First-principles data

Crystal  Case  Functional  Remark  Result
H-terminated Si(110)  band of the bend of GeH bonded to three Si (4 modes per cell) at the reacting site before the step H* + H* → H2(g) (at two top atoms that face each other across a trough (Ge-H and Ge-H)), cell covering 1.3 square nanometres  rev-vdW-DF2  not checked against measurements  infrared intensity (per cell, field normal to the surface) 2.1 km/mol
bare Ru(0001)  band of the umbrella of CH3 bonded to Pt (the lower in wavenumber of 2 such; 2 modes per cell) at the reacting site after the step Pt(MeCp)Me3 → C9H15Pt* + H* (Pt(MeCp)Me3 dissociates at a C-H bond of the ring's methyl), 1.0 nm² cell  r2SCAN+rVV10  not checked against measurements; the product may have lower forms  infrared intensity (per cell, field normal to the surface) 0.0 km/mol
low-cristobalite SiO2(101) (single-silanol coverage: 4.9 nm⁻²)  band of the O-H stretch of OH bonded to Hf (the 2nd highest in wavenumber of 3 such; one mode per cell) at the reacting site before the step Hf-O-H* + ZnEt2 → Hf-O-ZnEt* + C2H6 (earlier: HfCl4 binds at O-H and loses Cl as HCl, then H2O replaces the grafted group's Cl with OH, releasing HCl (three times)), cell covering 1.6 square nanometres  rev-vdW-DF2  not checked against measurements  infrared intensity (per cell, field normal to the surface) 0.6 km/mol
Cu(110) with no preadsorbed species  band of the symmetric Cu-N stretch of N bonded to two C and two Cu (mixed with the motion of the slab's own bonds; one mode per cell) at the reacting site after the step SiMe3(NMe2) → SiMe3* + NMe2*, cell covering 1.1 square nanometres  DFT (PBEsol)  not checked against measurements; the product may have lower forms  infrared intensity (per cell, field normal to the surface) 0.3 km/mol
β-Si3N4(0001) (NH2: 6.0 nm⁻², NH: 6.0 nm⁻²)  band of the rock of NH2 bonded to Si (mixed with the motion of the slab's own bonds; 7 modes per cell) at the reacting site before the step N-H* + MoF6 → N-MoF5* + HF, cell covering 1.5 square nanometres  DFT (PBEsol)  not checked against measurements; other bonds also changed, which the equation doesn't show; rough, from few k-points  infrared intensity (per cell, summed over both in-plane directions) 980 km/mol
hydroxylated α-Al2O3(0001) (15.3 bridging OH/nm²)  band of the Mo-F stretch of F bonded to Mo (the higher in wavenumber of 2 such; one mode per cell) at the reacting site after the step O-H* + MoF6 → O-MoF5* + HF, cell covering 1.4 square nanometres  DFT (PBEsol)  not checked against measurements; the product may have lower forms  infrared intensity (per cell, field normal to the surface) 74 km/mol
OH-terminated amorphous InGaZnO4 (6.9 OH nm⁻²)  band of the O-H stretch of hydrogen-bonded OH bonded to two Zn (one mode per cell) at the reacting site after the step O-HfCl3* + H2O → O-HfCl2(OH)* + HCl (earlier: HfCl4 binds at O-H and loses Cl as HCl), cell covering 1.2 square nanometres  DFT (PBEsol)  not checked against measurements; one small patch, and a learned potential made the glass; other bonds also changed, which the equation doesn't show; the product may have lower forms  infrared intensity (per cell, field normal to the surface) 38 km/mol
Al(111) with no preadsorbed species  band of the skeletal bend at CH bonded to Al and two C (mixed with the skeletal bend at CH bonded to two C; one mode per cell) at the reacting site after the step RuCp2 → Ru(C5H5)* + C5H5*, cell covering 1.1 square nanometres  DFT (PBEsol)  not checked against measurements; the product may have lower forms  infrared intensity (per cell, field normal to the surface) 1.4 km/mol